First-principles data

Hf2ZnN [Cmcm], (010) surface; RPBE (remark: on (010), next to Hf and Zn); dissociation barrier of adsorbed CO (RPBE): 1.58 eV; E_a(CO(g) dissociative adsorption, RPBE): 0.49 eV; RPBE dissociative adsorption energy of CO (adjacent fragments): -1.61 eV; RPBE transition-state energy for CO dissociation: 0.486 eV